Computed values

| Crystal | Case | Functional | Remark | Average ICOHP between an added F atom in an fcc hollow and its 3 bonded Ru neighbors [eV] | Mean ICOBI per F–Ru bond for F adsorbed in an fcc hollow and coordinated to 3 Ru |
|---|---|---|---|---|---|
| F adsorbed on clean Ru(0001), coverage 1.3 nm⁻² | lateral cell area of 0.76 nm² | r²SCAN+rVV10 | from a provisional projection | -1.36 | 0.16 |